crystal  symmetry  system  method  remark  isotropic ¹³C hyperfine coupling constant [MHz]  axial component b of the carbon-13 hyperfine tensor (A∥ = a + 2b) [MHz]
4H-SiC  P63mc, no. 186  Cu incorporated on the Si sublattice, 4H polytype, charge -1, spin 1, on the hexagonal site of Si, about C3v symmetry, nucleus: C with 3 Si at 1.82 Å and 1 Cu at 2.00 Å, 2.0 Å from the atom with the most spin  r2SCAN on HSE06 geometries  not fully relaxed; in a test radical the isotropic part was over 25% off the all-electron value  -0.99  -0.51